Simulation summary

| Crystal | Functional | Remark | Result |
|---|---|---|---|
| Ba3In2O6(001) (I4/mmm)/Mg3NF3(100) (Pm-3m) stack | r2SCAN+rVV10 | - | work of separation W_sep 2.11 J/m^2; shortest interfacial contact distance 1.94 Å; dipole potential step across the interface -0.372 eV |
| copper(111)/dititanium nitride (111) | r2SCAN+rVV10 | - | work of separation W_sep 2.80 J/m^2; work of adhesion (capped at twice the metal surface energy) 2.80 J/m^2; Young's contact angle 59.2 °; equilibrium interface separation deq 2.12 Å |
| lutetium nitride (100) (Fm-3m)/alumina(0001) (R-3c) stack | r2SCAN+rVV10 | - | work of separation W_sep 2.00 J/m^2; shortest interfacial contact distance 1.85 Å; dipole potential step across the interface 0.428 eV |
| platinum(100) (Fm-3m)/Ag3Sn(100) (Pmmn) stack, coincidence cell 3 | r2SCAN+rVV10 | - | work of separation W_sep 3.48 J/m^2; shortest interfacial contact distance 2.57 Å; V_CPD 1.19 eV |
| Ru5Si3(100) (Pbam)/alumina(0001) (R-3c) stack | r2SCAN+rVV10 | this method failed a lab check: work of separation | work of separation W_sep 1.95 J/m^2 |
| P6/mmm ScB2(11-20) on Pm-3m TbMg(100), fit 2 | r2SCAN+rVV10 | - | work of separation W_sep 3.14 J/m^2; shortest interfacial contact distance 2.61 Å; V_CPD 0.860 eV |
| barium oxide (100) (Fm-3m)/strontium stannate (010) (Pnma) stack | r2SCAN+rVV10 | - | work of separation W_sep 3.09 J/m^2; shortest interfacial contact distance 2.08 Å; dipole potential step across the interface -2.19 eV |
| Nb3Au(100) (Pm-3n)/Sr2Sn(100) (Pnma) stack | r2SCAN+rVV10 | this method failed a lab check: work of separation | work of separation W_sep 1.96 J/m^2 |
| cobalt aluminide (100) (Pm-3m)/tantalum nitride (100) (Fm-3m) stack | r2SCAN+rVV10 | - | work of separation W_sep 4.44 J/m^2; shortest interfacial contact distance 2.13 Å; V_CPD 1.38 eV |
| antimony trisulfide (100) (Pnma)/gallium arsenide (110) (F-43m) stack | r2SCAN+rVV10 | - | work of separation W_sep 0.316 J/m^2; shortest interfacial contact distance 2.50 Å; dipole potential step across the interface -0.718 eV |
| platinum(111) (Fm-3m)/hafnium oxide (011) (Pbca) stack | r2SCAN+rVV10 | this method failed a lab check: work of separation | work of separation W_sep 1.58 J/m^2 |
| KLaO2(0001) (R-3m)/magnesium metavanadate (001) (C2/m) stack | r2SCAN+rVV10 | - | work of separation W_sep 0.292 J/m^2; shortest interfacial contact distance 2.83 Å; dipole potential step across the interface -2.69 eV |
| alumina(100) (C2/m)/potassium arsenide (10-11) (P6_3/mmc) stack | r2SCAN+rVV10 | - | work of separation W_sep 0.433 J/m^2; shortest interfacial contact distance 2.69 Å; dipole potential step across the interface 1.47 eV |
| Fm-3m Pt(111) on P42/mmc PtS(101) | r2SCAN+rVV10 | this method failed a lab check: work of separation | work of separation W_sep 2.25 J/m^2 |
| F-43m BN(110) on F-43m InAs(110) | r2SCAN+rVV10 | - | work of separation W_sep 0.393 J/m^2; shortest interfacial contact distance 2.29 Å; dipole potential step across the interface 0.856 eV |
| Cmcm InVO4(010) on P42/mnm TiO2(110) | r2SCAN+rVV10 | - | work of separation W_sep 0.665 J/m^2; shortest interfacial contact distance 2.04 Å; dipole potential step across the interface 0.191 eV |
| rubidium selenide (111) (Fm-3m)/lanthanum gallate (110) (Pnma) stack | r2SCAN+rVV10 | - | work of separation W_sep 0.729 J/m^2; shortest interfacial contact distance 2.84 Å; dipole potential step across the interface -0.687 eV |
| P2/c YTaO4(010) on P-3m1 La2O3(0001) | r2SCAN+rVV10 | - | work of separation W_sep 1.24 J/m^2; shortest interfacial contact distance 2.22 Å; dipole potential step across the interface 0.787 eV |
| strontium(10-11) (P6_3/mmc)/Ba2ZnN2(001) (I4/mmm) stack | r2SCAN+rVV10 | this method failed a lab check: work of separation | work of separation W_sep 1.08 J/m^2 |
| R3m InSe(0001) on Pnma Ca3SiO(110) | r2SCAN+rVV10 | - | work of separation W_sep 0.819 J/m^2; shortest interfacial contact distance 2.33 Å; dipole potential step across the interface 1.92 eV |
| ScAlN2(110) (Pmc2_1) [wurtzite (10-10)]/tetraindium triselenide (010) (Pnnm) stack | r2SCAN+rVV10 | - | work of separation W_sep 0.683 J/m^2; shortest interfacial contact distance 2.22 Å; dipole potential step across the interface -1.26 eV |
| osmium(0001) (P6_3/mmc)/bismuth selenide (0001) (R-3m) stack | r2SCAN+rVV10 | this method failed a lab check: work of separation | work of separation W_sep 1.32 J/m^2 |
| gold(111) (Fm-3m)/magnesium cyanamide (11-20) (R-3m) stack, coincidence cell 2 | r2SCAN+rVV10 | this method failed a lab check: work of separation | work of separation W_sep 0.679 J/m^2 |
| tin(100) (I4_1/amd)/rhodium silicide (100) (P2_13) stack, coincidence cell 3 | r2SCAN+rVV10 | - | work of separation W_sep 1.66 J/m^2; shortest interfacial contact distance 2.65 Å; V_CPD -0.455 eV |
| zirconium pentatelluride (010) (Cmcm)/Ti2AlC(0001) (P6_3/mmc) stack | r2SCAN+rVV10 | - | work of separation W_sep 2.50 J/m^2; shortest interfacial contact distance 2.60 Å; V_CPD -0.242 eV |
| scandium monogermanide (010) (Cmcm)/gadolinium scandate (001) (Pnma) stack | r2SCAN+rVV10 | this method failed a lab check: work of separation | work of separation W_sep 1.50 J/m^2 |
| P63/mmc V2AlC(0001) on P-6m2 WC(10-11), fit 2 | r2SCAN+rVV10 | - | work of separation W_sep 5.22 J/m^2; shortest interfacial contact distance 2.24 Å; V_CPD 0.657 eV |
| NdGa2(10-12) (P6/mmm)/zinc tin antimonide (110) (I-42d) stack | r2SCAN+rVV10 | this method failed a lab check: work of separation | work of separation W_sep 1.72 J/m^2 |
| Nb3S4(10-10) (P6_3/m)/ruthenium(0001) (P6_3/mmc) stack | r2SCAN+rVV10 | - | work of separation W_sep 2.23 J/m^2; shortest interfacial contact distance 2.44 Å; V_CPD -1.58 eV |
| zirconium oxysulfide (110) (P2_13)/thulium oxide (110) (Ia-3) stack | r2SCAN+rVV10 | - | work of separation W_sep 1.29 J/m^2; shortest interfacial contact distance 1.86 Å; dipole potential step across the interface 2.50 eV |
| Pa-3 RuTe2(110) on P21/m HfSe3(001) | r2SCAN+rVV10 | - | work of separation W_sep 0.385 J/m^2; shortest interfacial contact distance 2.61 Å; dipole potential step across the interface -0.518 eV |
| nickel monoaluminide (110)/WC-terminated ditungsten carbide (110) | r2SCAN+rVV10 | - | work of separation W_sep 3.51 J/m^2; work of adhesion (capped at twice the metal surface energy) 3.51 J/m^2; Young's contact angle 40.8 °; equilibrium interface separation deq 1.48 Å |